Simulation summary

formula & symmetry & system & method & remark & result \\
\hline
the aqueous equilibrium [Ru(H2O)6]²⁺ + C2H8N2 ⇌ [Ru(C2H8N2)(H2O)4]²⁺ + 2 H2O & - & ligand, in any protonation state: ethylenediamine & r2SCAN-D4/SMD//B3LYP-D4 with no outer waters & the same calculation in ωB97M-V/SMD missed its lab check; the method's mean absolute error on like measurements is 8.8 log units & log K for binding at 25 °C 24.4 \\
Σ5 (210)[001] symmetric tilt grain boundary in CsCl-type NiAl & - & - & r2SCAN & not checked against measurements & grain boundary energy 1.189 J m⁻²; excess volume per area, ΔV/A 0.34 Å \\
Cl transfer to the surface, SiCl2OC(CH3)(CHC(CH3)(O))* → SiClOC(CH3)(CHC(CH3)(O))* + Cl*, on Ni/Si-terminated NiSi(111) & - & - & rev-vdW-DF2 & the surface itself rearranges & stretched Si-Cl bond length in the TS geometry (bond breaking) 2.60 Å; magnitude of the imaginary frequency at the transition state in the rigid-slab approximation 169 1/cm; Q_ads^TS (Bader, net) -2.74 e; E_ZPE(TS) − E_ZPE(IS) -0.03 eV \\
InGaZnO4 in the amorphous state & - & O atom (neighbours Ga at 1.88 Å (which has 4 O), Zn at 2.04 Å (4 O), Zn at 2.04 Å (5 O), In at 2.14 Å (5 O)), melt-quench model no. 6, without defects, 1 eV smearing, energy calibration from the experimental ZnO peak position & LAK with a full core hole on r2SCAN geometries & such values missed their lab check; a learned potential made the glass & oxygen K-edge XAS onset (0.25 Mb cross-section threshold) 532.58 eV; spectral centroid Ec of the oxygen K-edge absorption in the range 528 to 548 eV 538.49 eV; O K-edge NEXAFS peak position (1st of 3) 535.1 eV; photon energy of O K-edge absorption peak 2 of 3 538.3 eV; O K-edge absorption peak energy (3rd of 3 peaks) 545.0 eV \\
Pt5ZnP & P4/mmm & r2SCAN structure & r2SCAN & - & vF (Fermi-surface average) 5.76 ×10⁵ m/s \\
Ge & - & Y substitutional, ground-state configuration in each charge state & HSE06 & a charge isn't stable at this strain & ΔEf at -2% biaxial strain in the (001) plane, lowest-energy defect orientation, q = +1, EF = E_VBM 204 meV; ΔEf at +2% biaxial strain in the (001) plane, lowest-energy defect orientation, q = +1, EF = E_VBM -38 meV \\
Mo & Im-3m, #229 & substrate-free layer, 0.47 nm thick, parallel to the (100) plane, 3 ML thick & r2SCAN & magnetic here, unlike the bulk, perhaps spuriously & relaxed interlayer spacing d_1,2 (layers numbered from the top) 1.431 Å; relaxed interlayer spacing d_2,3 (layers numbered from the top) 1.431 Å \\
dissociative attachment process e + HfF4(C2H4) → F⁻ + HfF3(C2H4) in the gas phase & - & - & B2GP-PLYP-D3(BJ)//ωB97X-D3(BJ) & not checked against measurements & 0 K thermochemical threshold energy 2.78 eV \\
the (10-12)[1-210] symmetric tilt grain boundary in hcp Re & - & - & PBEsol + Landauer transport & the same calculation in r2SCAN missed its lab check & RA product 0.600 fΩ m²; mean probability of electron backscattering at the interface 44.8 %; area-normalized Landauer conductance 0.7460 ×10¹⁵ S/m² \\
gas-phase reaction SiH2F2 → SiHF + HF & - & - & transition-state theory on r2SCAN-D4//PBE0-D3(BJ) with Lindemann falloff & the same calculation in ωB97M-V missed its lab check on main-group rates; the saddle lies below the separated products & log10 of the pressure-dependent rate constant in s⁻¹ at 300 °C and 100 Pa of N2 -18.9 \\
hydroxylated anatase TiO2(001), with 4.7 terminal OH per nm² & - & N atom (in C11H24HfN3; bonded to H, 2 C and Hf) of reacted HfCp(NMe2)3 (turned into C11H24HfN3 (with H from the slab, on O)), coverage 0.78 per nm² & r2SCAN ΔSCF on r2SCAN+rVV10 geometries & its lab check passed, but had no case like this; the real surface's full reconstruction is left out; other products may be lower & N 1s XPS binding energy referred to the vacuum level of the surface before adsorption and calibrated to a single measured peak 405.05 eV \\
NO adsorbed on bare α-quartz SiO2(0001), closed by siloxane bridges & - & coverage 0.70 per nm², intact & r2SCAN+rVV10 & - & smallest interatomic distance between non-bonded adsorbate N and surface O atoms 2.93 Å; largest change in N–O bond distance upon adsorption 0.001 Å \\
silicon (001) (clean, 2x1 reconstruction) & - & band of the Ge-H stretch of GeH bonded to Ge and two Si (one mode per cell) at the reacting site after the step SiH2Cl2(g) → SiHCl2* + H* (at the two atoms of one dimer (bare Ge and bare Ge)), lateral cell size 2.4 nm² & PBEsol & not checked against measurements; the product may have lower forms & integrated IR absorption intensity per cell, polarised along the surface normal 12 km/mol \\
perovskite SrTiO3 with 1 V_Sr + 1 V_O per 8 f.u. & - & lowest arrangement found, stress-free, space group Amm2, pseudocubic axes a ≤ b ≤ c, single domain at 0 K and fixed strain & LDA & the same calculation in r2SCAN+rVV10 missed its lab check; functionals disagree on whether it's polar; the cell is polar, so this may be a frozen ferroelectric's response; omits the quantum motion that keeps real SrTiO3 non-polar & isotropic average of the static dielectric tensor 160; total (electronic + ionic) dielectric constant along a 84.9; static εr along b 84.9; zero-frequency relative permittivity for E ∥ c 311 \\
the fcc Al(111) / about 10 Å of melt-quenched TaN / fcc Al(111) junction & - & the lowest in energy of 3 small samples, listed from the bottom up, close-packed rows parallel, the two leads twinned & PBEsol & the same calculation in r2SCAN missed its lab check; a learned potential made the glass; the film is partly ordered & W_sep (rigid) at the weakest rigid cut 1.84 J m⁻²; unrelaxed separation work between the underlying Al and the TaN 4.33 J m⁻²; rigid work of separation between the TaN and the upper Al 5.62 J m⁻² \\
β-Si3N4(0001) with 6.0 × 10¹⁴ NH2/cm² and 6.0 × 10¹⁴ NH/cm² & - & etch step (*N)2(*NH)Ge(NH2) + HCl(g) → (*N)2(*NH)GeCl + NH3(g) (HCl replacing NH2; Ge in place of the reacting Si atom), periodic slab with a lateral area of 1.50 nm² & r2SCAN+rVV10 & the saddle covers only a later part of the step & change in outward dipole moment per cell from the initial surface to the transition state -0.35 e Å \\